First-principles data

[DFT (PBE)] MgCo4Ge6 (I-42m): max. atomic spin moment ms = 0.000 μ_B
[HSEsol] Cr2HfZrN4 (Cmmm), -4.5% biaxial strain in the (001) plane: max. atomic spin moment ms = 3.100 μ_B
[DFT (r2SCAN)] CdMnTe2 (Pmn2_1) (remark: not the ground state): max. atomic spin moment ms = 4.431 μ_B
[DFT (r2SCAN)] Cs3Mn2NiO6 (P1): max. atomic spin moment ms = 3.650 μ_B
[hybrid DFT (HSE06)] RuWO5 (I4mm): max. atomic spin moment ms = 1.006 μ_B
[hybrid DFT (HSE06)] Li4NbCo3O8 (R-3m): max. atomic spin moment ms = 2.831 μ_B
[DFT (PBEsol)] VCuCl2F (C2/m), at 4.5 GPa (remark: doubtful: it relaxed to a cell whose proportions differ from the given one's by over 8%): max. atomic spin moment ms = 2.264 μ_B
[PBE+U] Mn3TlO4 (Fm-3m): max. atomic spin moment ms = 4.200 μ_B
[LDA+U] Hf3VS8 (P-3m1), -1% biaxial strain in the (0001) plane: max. atomic spin moment ms = 1.670 μ_B
[DFT (r2SCAN)] TlMnVF7 (Cmcm): max. atomic spin moment ms = 4.580 μ_B
[DFT (r2SCAN)] CsRbMnO2 (P212121): max. atomic spin moment ms = 4.250 μ_B
[DFT-LDA] CdI2-type VCl2 (P-3m1) (remark: not the ground state): max. atomic spin moment ms = 3.067 μ_B
[DFT (r2SCAN)] SrCr2SnO6 (Amm2): max. atomic spin moment ms = 2.640 μ_B
[DFT (PBE)] alpha-cobalt(II) sulfate, at 1.5 GPa: max. atomic spin moment ms = 2.488 μ_B [lab value: CoSO4 (α, Cmcm) at ambient pressure: ordered moment 3.3 μB (for Co, 4.2 K)]
[PBE+U] Gd2Mn12Co5 (R-3m): max. atomic spin moment ms = 6.960 μ_B
[AM05] lithium nickel vanadate (Cmcm), +5.4% shear strain between [010] and [100]: max. atomic spin moment ms = 1.509 μ_B
[DFT (r2SCAN)] Cs4K2Ni2O5 (C2/m): max. atomic spin moment ms = 1.370 μ_B
[PBE+U] Cu3CrF7 (C2/c): max. atomic spin moment ms = 2.910 μ_B
[DFT (r2SCAN)] Ni4CrGeO8 (F-43m): max. atomic spin moment ms = 1.690 μ_B
[PBE+U] CrGe9O20 (C2/m): max. atomic spin moment ms = 2.170 μ_B
[DFT (PBEsol)] BaCoAgIn2 (I4mm) (remark: doubtful): max. atomic spin moment ms = 0.433 μ_B
[DFT (PBE)] MgMnOS (Cm), +1.2% uniaxial strain along [100]: max. atomic spin moment ms = 4.125 μ_B, strain energy = 0.506 meV atom⁻¹, uniaxial stress (tension positive) = 1.126 GPa
[DFT (PBEsol)] TiBiFe2O6 (R3), +2% biaxial strain in the (0001) plane: max. atomic spin moment ms = 3.551 μ_B, strain energy = 6.720 meV atom⁻¹, average in-plane normal stress (+ tensile, − compressive) = 4.964 GPa
[DFT (PBEsol)] Hf2TiVO8 (Pm), +1.5% biaxial strain in the (010) plane: max. atomic spin moment ms = 0.922 μ_B, strain energy = 5.234 meV atom⁻¹, average in-plane normal stress (+ tensile, − compressive) = 3.205 GPa
[AM05+U] MnAl2Te4 (Fmm2), -2.4% biaxial strain in the (001) plane: max. atomic spin moment ms = 4.485 μ_B
[DFT (r2SCAN)] K2MnNiO3 (P2_12_12_1): max. atomic spin moment ms = 4.420 μ_B
[DFT-LDA] TiVO4 (Pmn2_1): max. atomic spin moment ms = 0.813 μ_B
[r²SCAN+rVV10] Ca2FeSbO6 (P2_1/m), at 4.5 GPa (remark: not the ground state): max. atomic spin moment ms = 4.129 μ_B
[DFT (r2SCAN)] Sc2Ni2N3Cl3 (P-6m2): max. atomic spin moment ms = 1.570 μ_B
[PBE+U] Ag3VO4 (C2/c): max. atomic spin moment ms = 0.000 μ_B
[DFT (PBEsol)] chromium mononitride (I4/mmm), +2% uniaxial strain along [001]: max. atomic spin moment ms = 2.179 μ_B, strain energy = 5.794 meV atom⁻¹, uniaxial stress (tension positive) = 10.89 GPa [lab value: unstrained CrN (phase not stated): ordered moment 2.36 μB (for Cr, 4.2 K, low-temperature distorted phase, neutron diffraction)]
[DFT (PBE)] Co2Ti4Si2Ge3 (Ibam): max. atomic spin moment ms = 0.000 μ_B